First-principles data

Within HSE12, trigonal Sn7Ge3PbSi in No. 156 is found to have an electronic density of states near the Fermi level (within about 0.4 eV) of 0.035 states/eV per atom. SbSeCl in C2/m (+3% biaxial strain in the (100) plane, other dimensions held) was studied in r²SCAN+D3(BJ), where its lowest ω_opt(Γ) (< 0 if imaginary) equals -57.13 cm⁻¹.